Compound & Case & Method & Result \\
\hline
monoclinic Hf₀.₅Zr₀.₅O₂ (P21/c) missing 3.12% of its O atoms, with the resulting vacancies uncompensated & +2% biaxial strain relative to the polar phase's (111) plane, lowest-energy orientation for this phase, one Hf₁₆Zr₁₆O₆₂ SQS cell & r2SCAN+rVV10 & effective coordination number of Hf 6.7; mean bond length of Hf 2.127 Å; effective coordination number of Zr 6.3; mean bond length of Zr 2.136 Å; effective coordination number of O 3.4; mean bond length of O 2.128 Å \\
tetragonal Hf₀.₅Zr₀.₅O₂ in P42/nmc with non-compensating O vacancies at 6.25% of the O sites & no applied stress, one SQS realization with cell contents Hf₁₆Zr₁₆O₆₀ & r2SCAN+rVV10 & effective coordination number of Hf 6.5; mean bond length of Hf 2.133 Å; effective coordination number of Zr 6.2; mean bond length of Zr 2.161 Å; effective coordination number of O 3.4; mean bond length of O 2.146 Å \\
Hf₀.₅Zr₀.₅O₂ (monoclinic, P21/c) & +2% biaxial strain relative to the polar phase's (111) plane, lowest-energy orientation for this phase, one Hf₁₆Zr₁₆O₆₄ SQS cell & r2SCAN+rVV10 & effective coordination number of Hf 6.7; mean bond length of Hf 2.127 Å; effective coordination number of Zr 6.7; mean bond length of Zr 2.139 Å; effective coordination number of O 3.4; mean bond length of O 2.130 Å \\
antipolar orthorhombic Pbca HfO₂ & 0% biaxial strain relative to the polar phase's (101) plane, lowest-energy orientation for this phase & r2SCAN+rVV10 & effective coordination number of Hf 6.9; mean bond length of Hf 2.136 Å; effective coordination number of O 3.5; mean bond length of O 2.134 Å \\